First-principles data

Q: What does r2SCAN+rVV10 give for the reaction O-H* + GeCl4 → O-GeCl3* + HCl (first ligand exchange) on hydroxylated α-Al2O3(0001), with 15.3 bridging OH per nm² (1.37 nm² cell)?
A: The new Ge-O bond length in the product is 1.71 Å.